r2SCAN+rVV10 gives a Bi1 I1 O2 Ra1(010) slab in Cmcm, No. 63 (remark: may be polar) a γ_surf of 1.03 J/m².